Calculated properties

Compound	Symmetry	System	Theory	Remark	Result
In-Zn-O in the amorphous phase (In:Zn at. ratio 1:5)	-	O atom (bonded to 4 Zn; 3.90 Å from the defect) at an O vacancy (charge 0; the missing O was bonded to 1 In and 3 Zn; nearest metals Zn at 1.6 Å, Zn at 2.1 Å, Zn at 2.3 Å, In at 2.6 Å and Zn at 3.3 Å)	r²SCAN	such values missed their lab check; a learned potential made the glass	NQCC C_Q for ¹⁷O 1.29 MHz; electric field gradient asymmetry parameter 0.34
initially bare Si(100), with buckled dimers (p(2×2)), then modified (added Br: 1.7 per nm²)	-	recoil ejection of SiBr from the surface, kick along the outward normal to the group SiBr as a whole, which has 3 Si-Si bonds to the surface and whose Si lies 2.08 Å below the highest atom, 1.18 nm² cell at 0 K	r²SCAN+rVV10 on r²SCAN geometries	the same calculation in r2SCAN missed its lab check on differences between elements' cohesive energies	unrelaxed removal energy of neutral SiBr (all atoms fixed) 6.24 eV
GaP (F-43m) at a substitutional S doping level of 7.7×10²⁰ cm⁻³ (P-site dopant fraction x = 3.12%)	-	without spin-orbit coupling, periodic arrangement of neutral dopant atoms, undoped bulk r2SCAN cell dimensions	LAK on r²SCAN geometries	not checked against measurements	calculated intrinsic band gap of the host material 2.245 eV
4H-SiC	P63mc	palladium incorporated on the silicon sublattice, 4H structure, h site of the Si sublattice, defect charge +2, scattering by free carriers omitted, mean over directions	r²SCAN + T-matrix and Boltzmann transport	this method missed its lab check on dopants that give free carriers; the defect's scattering is probably a little low	κ_lat(300 K) at a defect concentration of 1×10¹⁷ cm⁻³ 423 W/m-K; phonon heat conductivity for 1 × 10¹⁸ defects per cubic centimetre at 300 K 393 W/m-K; phonon thermal conductivity at 300 K and a defect density of 1 × 10¹⁹ cm⁻³ 310 W/m-K; phonon thermal conductivity at 300 K and a defect density of 1 × 10²⁰ cm⁻³ 162 W/m-K
ruthenium interstitial in amorphous SrTiO3	-	in charge state 0, mean value across supercells	r²SCAN	a learned potential made the glass	Ru Bader charge, transition-state configuration of migration 0.41 e; net spin moment at the transition state of migration 0.0 μ_B; d_min(Ru–X), X = any atom, migration saddle point 2.04 angstrom; strain energy of the glass at the transition state of migration 2.02 eV
mixed SH- and H-terminated Ge(100)-(2×1), one of each on every dimer, SH all on one side of the dimer row	-	reaction S-H* + Si2Cl6 → S-Si(SiCl3)Cl2* + HCl (first ligand exchange; SiCl3 = trichlorosilyl), 1.28 nm² supercell	r²SCAN+rVV10	this method missed its lab check on barriers	activation energy with respect to the adsorbed reactant 0.89 eV; ΔETS with reactants at infinite separation as reference 0.49 eV; reverse barrier from the adsorbed products 0.37 eV; effective energy barrier including the desorption step (largest climb from any state to any later state) 0.89 eV
aqueous conversion of [Y(C2H5O7P2)(H2O)6] (square antiprismatic, singlet, ligand bound by 2 phosphoryl O, protonated at alcohol O and phosphoryl O) to [Y(C2H5O7P2)(H2O)5] (dodecahedral, singlet, ligand bound by 3 phosphoryl O, protonated at alcohol O and phosphoryl O)	-	balanced by liquid water; ligand, in any protonation state: 1-hydroxyethane-1,1-diphosphonate	ωB97M-V/SMD//B3LYP-D4 with no outer waters	not checked against measurements	standard ΔG at 25 °C -5.5 kJ/mol
HfB2	P6/mmm	V_B–C complex, C adjacent to 3 B	r²SCAN	-	energy quantum of the softest of the three localised carbon vibrations with the host held fixed 59 meV; second-lowest of the three local vibrational mode energies of C (host atoms fixed) 71 meV; energy of the highest of the three local vibrational modes of C in a frozen host lattice 71 meV
θ-Al2O3	-	complex formed by the aluminum vacancy and hafnium incorporated on the aluminum sublattice, charge -1, spin 1/2, on the Al site with 4 O at a mean 1.77 Å and the Al site with 6 O at a mean 1.93 Å, about Cs symmetry, nucleus: Al with 6 O at 1.84 to 2.05 Å, 1.89 Å from the atom with the most spin, mean of 2 alike	HSE	the isotropic part lacks core polarization	²⁷Al isotropic hyperfine coupling constant -24.4 MHz; axial part b of the aluminum-27 hyperfine interaction (A∥ = A_iso + 2b) 1.20 MHz
bare TiN(100)	-	C atom (bonded to H, 2 C and Co) of intact adsorbed CoCp(CO)2, coverage 0.86 per nm²	PBEsol ΔSCF on r²SCAN+rVV10 geometries	not checked against measurements; partly dissociated, with a bond stretched by over 18%	core-level C 1s binding-energy shift (relative to C bonded to H, 2 C and Co in gaseous CoCp(CO)2, after adding the adsorbate-free surface's work function) -3.57 eV
ordered Ga0.25Al0.75P	P-43m	tantalum incorporated on the aluminum sublattice, alloy with ordered site occupancies	DD-RSH-CAM	-	shortest Ta–P bond length, q = +2 2.40 angstrom; displacement of Ta from the lattice site in charge state +2 0.01 angstrom; shortest Ta–P bond length, q = 0 2.44 angstrom; displacement of Ta from the lattice site in charge state 0 0.01 angstrom
interstitial Si near the interface of HfO2/SiO2 on Si(001)	-	2.6 Å into the amorphous SiO2 from interface 1, the upper (001) face of Si against SiO2, bonded to 2 O at charge +2, bonded to 1 O + 2 Si at charge -2, Fermi level at the VBM of Si, against Si	r²SCAN	one site in one model; includes a wider rearrangement of the stack; the defect moves or rebonds away from this site; not converged with the cell's size; not checked against measurements	ΔHf (q = -2) 3.84 eV
hydroxylated anatase TiO2(001) surface (4.7 terminal OH/nm²)	-	intact adsorbed Hf(NMe2)4, surface coverage 0.78 nm⁻²	r²SCAN on r²SCAN+rVV10 geometries	the real surface's full reconstruction is left out; at best metastable, as a reacted form is lower	adsorbate-induced VL shift vs. the surface before adsorption -0.94 eV
reaction 1/2 [ScCl3]2(g) + 4 SiH3N(CH3)2(g) → ScSi(s) + 4 CH3NCH2(g) + 3 SiH3Cl(g) + 7/2 H2(g)	-	-	CCSD(T) with measured sublimation enthalpies and rev-vdW-DF2's formation energy of the solid	-	change in enthalpy on reaction, ΔH, at 298 K 6.61 eV
Al3Hf	I4/mmm	0.2 at.% excess Al, D022 structure	RPBE + transition-state theory with r²SCAN vibrations	the same calculation in r2SCAN missed its lab check on diffusion in compounds; a lower path may exist	Arrhenius activation energy of the basal-plane mass-transport diffusion coefficient of Hf (not the tracer coefficient) at 300 °C 2.95 eV; log10[D_Hf (cm² s⁻¹)] for net mass transport, not tracer diffusion, at 100 °C, ⊥ c -42.6; log10[D_Hf (cm² s⁻¹)] for net mass transport, not tracer diffusion, at 300 °C, ⊥ c -28.9; log10[D_Hf (cm² s⁻¹)] for net mass transport, not tracer diffusion, at 400 °C, ⊥ c -25.0
AlP (F-43m) with a substitutional sulfur concentration of 1.5×10²¹ cm⁻³ (6.25% of the phosphorus sublattice)	-	without spin-orbit coupling, periodic arrangement of neutral dopant atoms, undoped bulk r2SCAN cell dimensions	HSE06 on r²SCAN geometries	this method missed its lab check	Fermi level position with respect to the valence band edge (EF − Ev) 2.819 eV; electron optical effective mass 0.433 m0; unscreened plasma energy ħω_p 2.20 eV
gas-phase ligand-exchange reaction TiBr4 + TiCl4 → TiBr3Cl + TiBrCl3	-	-	ωB97M-V//ωB97X-D3(BJ)	not checked against measurements	298 K enthalpy of the transition structure for elementary step 2 of 2 on the singlet PES relative to infinitely separated reactants 14.0 kJ/mol
m-HfO2	-	complex formed by tin incorporated on the hafnium sublattice and carbon incorporated on the oxygen sublattice, charge +1, spin 1/2, on the O site with 3 Hf at a mean 2.08 Å, about C1 symmetry, nucleus: Hf with 7 O at 2.04 to 2.25 Å, 3.07 Å from the atom with the most spin	PBEsol on HSE06 geometries	this charge is never the stable one; the isotropic part lacks core polarization	isotropic component of the ¹⁷⁷Hf hyperfine tensor 22.7 MHz; ¹⁷⁷Hf anisotropic hyperfine parameter b (A∥ = a + 2b) 1.79 MHz
TaB2	P6/mmm	C_i diffusion	RPBE on rescaled r²SCAN geometries	not checked against measurements; the real crystal is probably full of vacancies, unlike this ideal one	activation energy for migration in the (001) plane neglecting zero-point energy 0.62 eV; migration energy Em within the (001) plane including r2SCAN ZPE 0.58 eV
the transition state of the gas-phase protolysis Co(EtCp)2 + N2H4 → Co(NH2NH)(EtCp) + EtCpH	-	doublet path; EtCpH: 1-ethylcyclopentadiene	ωB97X-D3(BJ)	-	interatomic distance R(Co-C) of the cleaving bond 2.19 angstrom; MBO(Co–C) for the breaking bond 0.77; interatomic distance R(H-N) of the cleaving bond 1.61 angstrom; MBO(H–N) for the breaking bond 0.18; bond-forming Co···N distance 1.89 angstrom; Mayer bond order of the incipient Co···N bond 0.85
near-interfacial silicon vacancy in a SiO2/Si0.75Ge0.25 heterostructure ((001) orientation, Si0.75Ge0.25 strained in plane to match silicon)	-	5.0 Å deep in Si0.75Ge0.25 from interface 1, site coordinated by 1 Ge and 3 Si	HSE	one site in one model; a nearby site is lower; a lower state of another sort isn't counted; not converged with the cell's size; this method missed its lab check; includes rebonding	optical (vertical) defect level for charge +1 → 0, referenced to the valence band edge of Si0.75Ge0.25 0.14 eV; reorganization energy in the final charge state, q = +1 → 0 0.09 eV; optical (vertical) defect level for charge 0 → +1, referenced to the valence band edge of Si0.75Ge0.25 -0.26 eV; reorganization energy in the final charge state, q = 0 → +1 0.32 eV; mass-weighted atomic displacement on charge capture or emission, ΔQ (+1/0) 5.5 amu^½ Å
bare Al(111) substrate	-	ordered monolayer of the phosphonic acid C11H25O3P (R-PO(OH)2 → RPO3H* + ½ H2, R = undecyl), 4.15 molecules per square nanometre, with 2 in the computational cell	rev-vdW-DF2	not checked against measurements	bare-substrate work function 4.23 eV
a-Si3N4 surface at coverages of 4.3 nm⁻² for NH2 and 4.3 nm⁻² for NH	-	C atom (in a molecule with no bond to the surface; bonded to H, O and 2 C) of intact adsorbed iPrOH, surface coverage 0.86 nm⁻²	HSE06 ΔSCF on r²SCAN+rVV10 geometries	its lab check passed, but had no case like this; one small patch, and a learned potential made the glass; the surface is metastable, as it has a lower form	C 1s BE (vs. E_vac of the adsorbate-free surface, one-point calibration to experiment) 290.83 eV
O vacancy adjacent to 2 Al atoms substituted for 2 Hf atoms near the monoclinic HfO2(001)–amorphous SiO2 interface	-	0.7 Å from interface 1, on the monoclinic HfO2 side	r²SCAN	one site in one model; a metastable level in HSE06; involves a charge at which the stack's own anions bond to each other; the same calculation in HSE06 missed its lab check	(+2/+1) charge transition level above the VBM of monoclinic HfO2 0.40 eV
ordered Hf0.5Zr0.5O2	P-1	argon interstitial, alloy with ordered site occupancies	r²SCAN	-	Bader charge on Ar for defect charge state q = +2 -0.04 e; Bader charge on Ar for defect charge state q = 0 -0.06 e
2H-WS2	-	complex formed by niobium incorporated on the tungsten sublattice and nitrogen incorporated on the sulfur sublattice, 2H polytype, at the measured lattice, charge 0, Cs symmetry, local vibrational mode: the 3rd highest of 5	HSE	-	harmonic vibrational wavenumber 590 cm⁻¹
c-In2O3	-	complex formed by the fluorine interstitial and zirconium incorporated on the indium sublattice, q = +1, S = 1/2, 6-fold coordinated In site with a mean O–In distance of 2.19 Å, approximate C1 symmetry	DD-PBE0 on HSE06 geometries	a lower, rearranged state exists	N↑ − N↓ summed over all F atoms 0.07 electrons; N↑ − N↓ summed over all In atoms -0.01 electrons; N↑ − N↓ summed over all O atoms 0.96 electrons; N↑ − N↓ summed over all Zr atoms -0.01 electrons
near-interface H interstitial in the m-ZrO2(001)/a-SiO2 stack	-	host a-SiO2, depth from interface 1: 0.4 Å, bonded neighbors: 1 O at q = +1, 2 Zr at q = -1	HSE	one site in one model; a metastable level; the H stays a proton, with its electrons on the stack's own atoms; this method missed its lab check	(+1/0) charge transition level above the VBM of monoclinic ZrO2 5.01 eV; depth of the (+1/0) transition level below the m-ZrO2 conduction-band edge 0.20 eV; thermodynamic charge-state transition energy (+1/0) measured from the valence band top of amorphous SiO2 5.55 eV; separation between the amorphous SiO2 conduction-band edge and the +1/0 trap level, EC − Et 1.92 eV
Rh2Si	Pnma	Co2Si-type, b < a < c, uniaxial tension along [100], all other stress components relaxed	GGA-PBEsol	not checked against measurements	nominal tensile strain at the stress maximum 22.5 %
amorphous InGaZnO4 with 6.9 OH per nm²	-	band of the umbrella of CH3 bonded to C (mixed with the bend of CH bonded to two C and O; 2 modes per cell) at the reacting site after the step O-AlMe(OiPr)* + H2O → O-Al(OH)(OiPr)* + CH4 (earlier: AlMe2(OiPr) monomer binds at O-H and loses Me as CH4), 1.2 nm² cell	GGA-PBEsol	not checked against measurements; one small patch, and a learned potential made the glass; the product may have lower forms; rough, from few k-points	infrared intensity per cell, sum of the two in-plane polarizations 54 km/mol
amorphous In-Ga oxide (In:Ga = 2:1)	-	In atom (with a share of the trapped electrons; neighbours O at 2.14, 2.19, 2.23, 2.27 and 2.44 Å; nearest metal Ga at 3.14 Å; 2.06 Å from the defect) at an O vacancy (charge 0; the missing O was bonded to 2 In and 2 Ga; nearest metals Ga at 1.6 Å, In at 2.1 Å, Ga at 2.2 Å, In at 2.4 Å and Ga at 3.4 Å)	r²SCAN ΔSCF	not checked against measurements; a learned potential made the glass; the structure isn't a minimum in HSE06	ΔBE(In 3d) relative to the In mean in the defect-free film -0.05 eV
In-Zn-O in the amorphous phase (In:Zn at. ratio 1:1)	-	O atom (bonded to 2 In and 2 Zn; to 1 In and 3 Zn without the defect; 1.80 Å from the defect) at an O vacancy (charge +2; the missing O was bonded to 2 In and 2 Zn; nearest metals In at 2.2 Å, Zn at 2.3 Å, Zn at 2.5 Å, In at 2.7 Å and Zn at 2.9 Å)	r²SCAN	such values missed their lab check; a learned potential made the glass; includes a lasting rearrangement of the glass; the sign means little, as η is near 1	NQCC C_Q for ¹⁷O 1.77 MHz; electric field gradient asymmetry parameter 0.91